r2SCAN-D4/SMD//B3LYP-D4 predicts that aqueous-phase Si–C scission by HF in the Si(CH2SiH3)(OH)2-CH2SiH3 cluster model of SiC or SiCO (dissociative mechanism, 3 additional explicit waters, etchant concentration 1 mol/L) (remark: this method missed its lab check) has a Gibbs energy of the reactant complex relative to the separated reactants (25 °C) of 15.5 kJ/mol, a Gibbs energy of the first transition state relative to the separated reactants (Si-C breaks and H transfer, 25 °C) of 133.2 kJ/mol, a Gibbs energy of the first intermediate relative to the separated reactants (with the bond broken and nothing in its place, 25 °C) of 92.6 kJ/mol, a Gibbs energy of the second transition state relative to the separated reactants (2 H transfers, 25 °C) of 105.6 kJ/mol, a Gibbs energy of the second intermediate relative to the separated reactants (with the bond broken and nothing in its place, 25 °C) of 108.6 kJ/mol and a Gibbs energy of the product complex relative to the separated reactants (25 °C) of -88.4 kJ/mol.
ωB97M-V/C-PCM//B3LYP-D4 gives the aqueous cleavage of the Ta-N bond of TaO(OH)2-NHTaO(OH)2 (a cluster model of the oxidised surface of a nitride of Ta) by acid hydrolysis with H3O⁺ (3 further explicit waters, etchant at 1 mol/L, hydrolysis) (remark: this method missed its lab check; includes the metal's uptake of water; the metal may hold too few waters; forms with a further bridge, which can be much lower, were left out) a Gibbs energy of the reactant complex relative to the separated reactants (25 °C) of -125.4 kJ/mol, a Gibbs energy of the transition state relative to the separated reactants (Ta-N breaks, 25 °C) of -75.4 kJ/mol and a Gibbs energy of the product complex relative to the separated reactants (25 °C) of -131.8 kJ/mol.